{"compound": "rock-salt strontium sulfide", "space_group": "Fm-3m", "system": "+1% uniaxial strain along [001], other dimensions held", "method": "PW91", "calculated minimum direct band gap [eV]": 2.900, "experimental value": "unstrained SrS (NaCl structure, Fm-3m): smallest direct gap 4.83 eV (2 K, at X)"}